Computed values

| Compound | Space group | Case | Method | Result |
|---|---|---|---|---|
| C8H6O4S2W | #2 | - | r2SCAN+rVV10 | avg. Bader vol. (W) 14.3 Å³; avg. Bader vol. (H) 6.4 Å³; avg. Bader vol. (C) 10.3 Å³; avg. Bader vol. (O) 19.7 Å³; avg. Bader vol. (S) 26.3 Å³ |
| CeAuSi | #187 | - | r²SCAN | magnetic moment per atom 0.39 μ_B/atom |
| Ti2NbC | C2/m | - | r²SCAN | absorptive part ε2 of the interband dielectric function averaged from 800 to 2500 nm 35 |
| MnRh2Ir | #123 | - | r²SCAN | elastic modulus c11 351 GPa; elastic modulus c12 193 GPa; elastic modulus c13 186 GPa; elastic modulus c33 377 GPa; elastic modulus c44 168 GPa; elastic modulus c66 184 GPa |
| Ca3Ag2 | P4/mbm | - | r²SCAN | formation energy per atom -0.27 eV per atom |
| Mg3In2Cl8 | #12 | - | r2SCAN+rVV10 | computed min. direct gap 3.92 eV |
| RbSb4F13 | I4/m | - | r2SCAN+rVV10 | conduction-band effective mass parallel to the ab plane 2.4 m_e; effective mass of electrons along the crystallographic c axis 1.1 m_e |
| Sr2Pd3AuSn4 | #115 | - | r²SCAN | volume-normalized absorption cross section of a small nanosphere in water (400–700 nm) 35 μm²/μm³; volume-normalized absorption cross section of a small nanosphere in water (700–1350 nm) 4.9 μm²/μm³ |
| PbV2(P2O7)2 | #2 | - | HSE | computed Eg 3.19 eV |
| TiCr2Mn | #216 | - | r²SCAN | computed Eg 0.00 eV |
| Ce2Hf2O5Se2 | I4/mmm | - | r²SCAN | avg. Bader vol. (Ce) 18.1 Å³; avg. Bader vol. (Hf) 11.1 Å³; avg. Bader vol. (O) 16.3 Å³; avg. Bader vol. (Se) 28.4 Å³ |
| Sc3RuIr2Ge3 | #38 | - | r²SCAN | volume-normalized absorption cross section of a small nanosphere in water (400–700 nm) 14 μm²/μm³; volume-normalized absorption cross section of a small nanosphere in water (700–1350 nm) 4.3 μm²/μm³ |
| WCrPt6 | #123 | - | r²SCAN | DOS at the Fermi level 0.62 per eV per atom |
| AlCrUO6 | P-31c | - | r2SCAN+U shifted to the HSE06 gap | n∞ 2.29; electronic contribution to the dielectric constant 5.22; index of refraction at 589 nm 2.41; long-wavelength Δn 0.037; 589 nm birefringence 0.060; photon energy at which the direct absorption coefficient reaches 1 μm⁻¹ 2.72 eV |
| ScMgB | #164 | - | r²SCAN | avg. Bader vol. (Sc) 13.1 Å³; avg. Bader vol. (Mg) 25.2 Å³; avg. Bader vol. (B) 11.8 Å³ |
| Cs3ThBr7 | #8 | - | r2SCAN+rVV10 | formation energy per atom -2.02 eV per atom |
| ZrTiRh2 | #63 | - | r²SCAN | avg. Bader vol. (Zr) 13.9 Å³; avg. Bader vol. (Ti) 9.3 Å³; avg. Bader vol. (Rh) 21.3 Å³ |
| CeGdCu2O2Se2 | #99 | 155Gd Mössbauer effect | r²SCAN | Gd Mössbauer isomer shift with respect to a source in SmPd3 0.55 mm/s; quadrupolar coupling constant at the Gd nucleus 6.85 mm/s; principal EFG component Vzz at the Gd site 15.6 ×10²¹ V/m²; asymmetry parameter of the electric field gradient at Gd 0.07 |
| TlPbAcBr6 | P42nm | - | r2SCAN+rVV10 | 6s orbital population per Tl atom (occupied states) 2.0; VBM-referenced center of mass of the occupied Tl 6s partial DOS -3.25 eV; 6p orbital population per Tl atom (occupied states) 0.8; 6s orbital population per Pb atom (occupied states) 2.0; VBM-referenced center of mass of the occupied Pb 6s partial DOS -6.60 eV; 6p orbital population per Pb atom (occupied states) 1.3 |
| Ti2NbAl | #63 | - | r²SCAN | volume 16.8 Å³/atom |
| calcium orthosilicate | #15 | - | r²SCAN | avg. Bader vol. (Ca) 12.1 Å³; avg. Bader vol. (Si) 2.8 Å³; avg. Bader vol. (O) 16.0 Å³ |
| CrNiRh2 | #123 | - | r²SCAN | principal EFG component Vzz at the Cr site -1.52 ×10²¹ V/m²; asymmetry parameter of the electric field gradient at Cr 0.00; size of the Cr NMR quadrupolar coupling CQ 5.50 MHz; maximum chromium nuclear quadrupole resonance (NQR) frequency 2.75 MHz; principal EFG component Vzz at the Ni site -1.89 ×10²¹ V/m²; asymmetry parameter of the electric field gradient at Ni 0.00 |
| Ag2MnF6 | C2/m | - | r2SCAN+U shifted to the HSE06 gap | refractive index at 30° from [001] at a wavelength of 589 nm 1.96; refractive index at 589 nm in a direction 55° from the a axis 2.00; refractive index along the b axis at 589 nm 2.10 |
| LaY2Ni | #62 | - | r²SCAN | La local moment 0.07 μ_B; Y local moment 0.09 μ_B; Ni local moment 0.06 μ_B |